First-principles data

| compound | space group | case | method | remark | surface energy σ [J m⁻²] |
|---|---|---|---|---|---|
| tetragonal Be₂SeTe | #122 | (110) facet, 9.5-Å-thick slab | HSE03 | doubtful: it includes the strain energy of another functional's geometry | 0.46 |
| Co3Ni | Pm-3m | (111) surface, 8.0 Å film | rev-vdW-DF2 | doubtful: it includes the strain energy of another functional's geometry | 2.44 |
| HfZrB4 | P6/mmm | (11-20) surface, 9.4 Å film | MACE-MPA-0 (machine-learned potential) | - | 3.03 |
| Ti2Nb3N5 | I4/mmm | (110) surface, 8.6 Å film | HSE | doubtful: it includes the strain energy of another functional's geometry | 1.25 |
| tetragonal In₅P₄As | #82 | (100) facet, 18.7-Å-thick slab | MS2 | doubtful: it includes the strain energy of another functional's geometry | 0.92 |
| CdZn4SeTe4 | Imm2 | (100) surface, 8.6 Å film | r2SCAN+D3(BJ) | - | 0.45 |
| tetragonal Rb₂NiCl₅ | #107 | (100) facet, 14.1-Å-thick slab | HSE | - | 0.11 |
| orthorhombic BaSrMgAs₂ | #36 | (010) facet, 17.3-Å-thick slab | r²SCAN | - | 0.71 |